Crystal & Space group & Case & Functional & Result \\
\hline
BAs & F-43m & Te on As's site at the coherent twin boundary on (111), rotation-type twin, total supercell charge +1 & r2SCAN (VASP) & Bader charge on Te at the site closest to the fault plane 0.0 e; minimum Te–B separation for the site nearest the fault plane 2.225 Å; off-center displacement of Te at the site closest to the fault plane 0.00 Å; Bader charge of Te far from the fault 0.0 e; d_min(Te–B) far from the fault 2.221 Å; Te off-site displacement (far from the fault plane) 0.00 Å \\
CdTe & F-43m & - & r2SCAN meta-GGA & Bader charge of Te (on the site beside 4 Cd) -0.60 e; Bader charge of Cd (on the site beside 4 Te) 0.60 e \\